Calculated properties

Calculations on a (112̄0) slab of rhombohedral zirconium carbide (Zr₂C) in #166 (thickness t = 5.0 Å) with LDA yield a DOS near EF (about ±0.2 eV) of 1.024 states/eV per atom. With PBEsol+D3, we obtain for a Ge atom occupying a Tl lattice site (Ge_Tl) in rhombohedral lithium silver thallium chloride (Li₂AgTlCl₆) in #146 (sublattice concentration 1/4) (remark: doubtful: it includes the strain energy of another functional's geometry) a substitutional energy of 0.1 eV. With N12-SX, we obtain for rhombohedral lithium osmium chloride (Li₂OsCl₆) in #148 a maximum local spin moment of 1.641 μ_B. With r²SCAN, we obtain for a neutral F vacancy in SrCuF4 in I4/mcm (24-atom cell, from the pure elements) an E_f of 4.4 eV. With PET-OMat-S (machine-learned potential), we obtain for orthorhombic intermetallic W₂MoCo₃ in #25 a bulk modulus K of 250 GPa. With optPBE-vdW, we obtain for Mg2Zn6Se3STe4 in Fmm2 a mean atomic volume of 27 Å³/atom. With PBEsol, we obtain for a (100) slab of tetragonal uranium manganese phosphide (UMn₄P₂) in #136 (thickness t = 10.4 Å) (remark: doubtful: the cells may be in different spin or electronic states, so their differences needn't come from the stated change) an average nearest-neighbor distance ⟨dNN⟩ of 2.325 Å, a slab thickness d between the centres of the outermost atoms of 9.781 Å and a shortest interatomic distance d_min of 2.231 Å. Calculations on orthorhombic Se1 Sr2 Te5 in #35 with r2SCAN+rVV10 yield a mean atomic volume of 32 Å³/atom.